{"compound": "unsupported 8-cation-layer HfO2 (110) slab cleaved from the monoclinic P21/c phase", "system": "clean surface, 2×1 supercell", "method": "one-shot HSE06 on r²SCAN+rVV10 orbitals and geometries", "remark": "not checked against measurements; the k-mesh can miss a band edge", "EA (bulk band edge, mean of both faces) [eV]": 1.18}
{"compound": "isolated slab with 8 metal-atom layers built from bulk P42/nmc ZrO2 in the (100) orientation", "system": "orientation given for a 3.6 × 3.6 × 5.2 Å bulk cell, top and bottom each with 1 × (O exchanged for 2 F) per 37 Å²", "method": "one-shot HSE06 on r²SCAN+rVV10 orbitals and geometries", "remark": "not checked against measurements; it may have no barrier to the lower form; only metastable; the k-mesh can miss a band edge", "EA (bulk band edge, mean of both faces) [eV]": 3.21}
{"compound": "a free-standing (010) film of 6 cation layers cut from monoclinic (P21/c) Hf0.5Zr0.5O2", "system": "Hf and Zr in alternate planes, at -1.5% biaxial strain, bare", "method": "HSE06 on r²SCAN+rVV10 geometries", "remark": "not checked against measurements; the k-mesh can miss a band edge", "electron affinity χ referenced to the bulk CBM on the side with the higher vacuum level [eV]": 3.58, "χ (bulk CBM, lower-E_vac side) [eV]": 3.55}
{"compound": "a free-standing (001) film of 6 cation layers cut from anatase (I41/amd) TiO2", "system": "2×2 cell, with 6 HF taken up on each face per 57 Å² cell", "method": "one-shot HSE06 on r²SCAN+rVV10 orbitals and geometries", "remark": "not checked against measurements; some molecules are loosely bound and turn easily; sensitive to the arrangement of H; one-shot gaps come out too wide in this compound; the k-mesh can miss a band edge", "mean electron affinity of the two faces [eV]": 4.48, "calculated E_gap (counting any surface states) [eV]": 4.1}
{"compound": "isolated slab of 6 cation layers cut parallel to the (100) plane of β-Ga2O3 (space group C2/m)", "system": "orientation referred to a 12.2 Å × 3.0 Å × 5.8 Å cell, 2×1 periodic cell, after adsorption of 2 NH3 per 35 Å² on each face", "method": "r²SCAN+rVV10", "remark": "not checked against measurements; some molecules are loosely bound and turn easily; sensitive to the arrangement of H; the k-mesh can miss a band edge", "EA (bulk band edge, mean of both faces) [eV]": 2.25}